Computed values

r2SCAN run on Hf2SnB2 (P-6m2) finished: lowest principal resistivity ρ_min at 300 K (phonon scattering only) = 7.30 micro-ohm cm, electrical resistivity anisotropy ratio (max/min) = 1.65, ρ_ph(77 K) from Ziman's formula with r2SCAN = 1.21 micro-ohm cm, temperature coefficient of the phonon-limited resistivity at 300 K in r2SCAN = 0.396 % per K, τ_Drude (300 K, r2SCAN) = 21.5 fs, r2SCAN plasma frequency = 5.20 eV
r2SCAN run on K2H (P-3m1) finished: lowest principal resistivity ρ_min at 300 K (phonon scattering only) = 8.13 micro-ohm cm, electrical resistivity anisotropy ratio (max/min) = 62.93, ρ_ph(77 K) from Ziman's formula with r2SCAN = 1.33 micro-ohm cm, temperature coefficient of the phonon-limited resistivity at 300 K in r2SCAN = 0.48 % per K, τ_Drude (300 K, r2SCAN) = 62.5 fs, r2SCAN plasma frequency = 2.54 eV
PBEsol run on MgRh4Al3 (P4/mmm) finished: lowest principal resistivity ρ_min at 300 K (phonon scattering only) = 3.57 micro-ohm cm, electrical resistivity anisotropy ratio (max/min) = 1.09, electrical resistivity of a square nanowire 8 nm wide at 300 K = 28.1 micro-ohm cm
PBEsol run on LaRhIn5 (P4/mmm) finished: lowest principal resistivity ρ_min at 300 K (phonon scattering only) = 11.39 micro-ohm cm, electrical resistivity anisotropy ratio (max/min) = 1.45, electrical resistivity of a square nanowire 8 nm wide at 300 K = 26.9 micro-ohm cm
PBEsol run on TaH2 (P63mc) finished: lowest principal resistivity ρ_min at 300 K (phonon scattering only) = 7.26 micro-ohm cm, electrical resistivity anisotropy ratio (max/min) = 3.89, ρ_ph(77 K) from Ziman's resistivity formula = 2.42 micro-ohm cm, temperature coefficient of the phonon-limited resistivity at 300 K = 0.38 % per K, τ_Drude(300 K) = 15.0 fs, DFT-PBEsol intraband plasma frequency = 4.77 eV
PBEsol run on Li2MgSn (Fm-3m) finished: lowest principal resistivity ρ_min at 300 K (phonon scattering only) = 17.64 micro-ohm cm, electrical resistivity anisotropy ratio (max/min) = 1.00, ρ_ph(77 K) from Ziman's resistivity formula = 3.23 micro-ohm cm, temperature coefficient of the phonon-limited resistivity at 300 K = 0.36 % per K, τ_Drude(300 K) = 12.4 fs, DFT-PBEsol intraband plasma frequency = 4.73 eV
PBEsol run on PtZnGa (F-43m) finished: lowest principal resistivity ρ_min at 300 K (phonon scattering only) = 8.74 micro-ohm cm, electrical resistivity anisotropy ratio (max/min) = 1.00, electrical resistivity of a square nanowire 8 nm wide at 300 K = 20.6 micro-ohm cm
PBEsol run on CsIr2As2 (I4/mmm) finished: lowest principal resistivity ρ_min at 300 K (phonon scattering only) = 21.90 micro-ohm cm, electrical resistivity anisotropy ratio (max/min) = 4.25, ρ_ph(77 K) from Ziman's resistivity formula = 5.43 micro-ohm cm, temperature coefficient of the phonon-limited resistivity at 300 K = 0.35 % per K, τ_Drude(300 K) = 15.1 fs, DFT-PBEsol intraband plasma frequency = 3.32 eV
PBEsol run on RbWO3 (Pm-3m) finished: lowest principal resistivity ρ_min at 300 K (phonon scattering only) = 6.98 micro-ohm cm, electrical resistivity anisotropy ratio (max/min) = 1.00, electrical resistivity of a square nanowire 8 nm wide at 300 K = 16.6 micro-ohm cm
PBEsol run on LuRhAl5 (P4/mmm) finished: lowest principal resistivity ρ_min at 300 K (phonon scattering only) = 9.45 micro-ohm cm, electrical resistivity anisotropy ratio (max/min) = 1.83, ρ_ph(77 K) from Ziman's resistivity formula = 1.39 micro-ohm cm, temperature coefficient of the phonon-limited resistivity at 300 K = 0.38 % per K, τ_Drude(300 K) = 16.6 fs, DFT-PBEsol intraband plasma frequency = 5.15 eV
PBEsol run on C15 TaV2 (Fd-3m) finished: lowest principal resistivity ρ_min at 300 K (phonon scattering only) = 80.26 micro-ohm cm, electrical resistivity anisotropy ratio (max/min) = 1.00, ρ_ph(77 K) from Ziman's resistivity formula = 9.74 micro-ohm cm, temperature coefficient of the phonon-limited resistivity at 300 K = 0.38 % per K, τ_Drude(300 K) = 5.0 fs, DFT-PBEsol intraband plasma frequency = 3.49 eV
PBEsol run on Y2RuIn (P4/mmm) finished: lowest principal resistivity ρ_min at 300 K (phonon scattering only) = 15.33 micro-ohm cm, electrical resistivity anisotropy ratio (max/min) = 1.64, ρ_ph(77 K) from Ziman's resistivity formula = 4.14 micro-ohm cm, temperature coefficient of the phonon-limited resistivity at 300 K = 0.35 % per K, τ_Drude(300 K) = 12.7 fs, DFT-PBEsol intraband plasma frequency = 4.30 eV
PBEsol run on ThSb2 (P4/nmm) finished: lowest principal resistivity ρ_min at 300 K (phonon scattering only) = 15.12 micro-ohm cm, electrical resistivity anisotropy ratio (max/min) = 2.28, ρ_ph(77 K) from Ziman's resistivity formula = 3.64 micro-ohm cm, temperature coefficient of the phonon-limited resistivity at 300 K = 0.35 % per K, τ_Drude(300 K) = 13.0 fs, DFT-PBEsol intraband plasma frequency = 4.51 eV
r2SCAN run on PtAu (P4/nmm) finished: lowest principal resistivity ρ_min at 300 K (phonon scattering only) = 9.32 micro-ohm cm, electrical resistivity anisotropy ratio (max/min) = 1.30, ρ_ph(77 K) from Ziman's formula with r2SCAN = 2.07 micro-ohm cm, temperature coefficient of the phonon-limited resistivity at 300 K in r2SCAN = 0.345 % per K, τ_Drude (300 K, r2SCAN) = 13.4 fs, r2SCAN plasma frequency = 6.02 eV
PBEsol run on CuIn (P6/mmm) finished: lowest principal resistivity ρ_min at 300 K (phonon scattering only) = 7.22 micro-ohm cm, electrical resistivity anisotropy ratio (max/min) = 1.32, ρ_ph(77 K) from Ziman's resistivity formula = 1.68 micro-ohm cm, temperature coefficient of the phonon-limited resistivity at 300 K = 0.35 % per K, τ_Drude(300 K) = 13.0 fs, DFT-PBEsol intraband plasma frequency = 6.61 eV
PBEsol run on PbZrS2 (P63/mmc) finished: lowest principal resistivity ρ_min at 300 K (phonon scattering only) = 36.91 micro-ohm cm, electrical resistivity anisotropy ratio (max/min) = 1.38, ρ_ph(77 K) from Ziman's resistivity formula = 7.97 micro-ohm cm, temperature coefficient of the phonon-limited resistivity at 300 K = 0.35 % per K, τ_Drude(300 K) = 5.2 fs, DFT-PBEsol intraband plasma frequency = 4.82 eV